reaction Mo(PF3)6(g) + Si2Cl6(g) + 3 H2(g) → MoSi2(s) + 6 PF3(g) + 6 HCl(g); RPBE//rev-vdW-DF2 (remark: this method missed its lab check, putting depositions too far uphill); reaction Gibbs energy at 200 °C with all gaseous species at partial pressures of 1 bar: -1.40 eV; reaction Gibbs energy at 300 °C with all gaseous species at partial pressures of 1 bar: -2.53 eV; reaction Gibbs energy at 400 °C with all gaseous species at partial pressures of 1 bar: -3.63 eV